First-principles data

1. wulfenite (PbMoO4): r2SCAN density ρ 6.79 g/cm³, signed distance to the hull of all other phases (positive above) -87 meV per atom, cohesive energy 5.28 eV per atom [lab value: density 6.75 g/cm³]